Calculated properties

compound, symmetry, case, functional, remark, workfunction [eV]
Sn2Si2Ge3C, Cm, "(010) surface, 9.7 Å film", PBE, -, 4.43
VGe2As, R3m, "sheet, 3 layers", LDA, -, 4.78
PtGe2, Pnnm, "(100) surface plane, film thickness 8.6 Å", PBEsol, -, 4.87
3R-Nb2CS2, -, "ultrathin sheet, layer count 3", r2SCAN+D3(BJ), doubtful, 5.73
Hf2Zr2CN3, P-3m1, "(11-20) surface plane, film thickness 7.9 Å", LDA, -, 3.26
TaAs2, C2/m, "(100) surface plane, film thickness 12.2 Å", PBEsol, -, 4.80
SrLa, P-6m2, "(11-20) surface plane, film thickness 15.4 Å", optB88-vdW, -, 1.35
ScTeI, -, "Sb substituting for Te in a sheet, 25% Sb", WC, doubtful, 5.47
Tl3Pb, P6_3/mmc, "(0001) surface plane, film thickness 5.6 Å", rev-vdW-DF2, -, 4.14
ZrB2, -, "slab model of the (11-20) surface, slab thickness of about 9 Å", PBE, -, 3.93
Sn2GeSi, -, "slab model of the (010) surface, film thickness ~8 Å, plane indexed on the ordered lattice", PBEsol, -, 4.40
Au2Ag, Immm, "(010) surface, 4.1 Å film", PBEsol, -, 4.96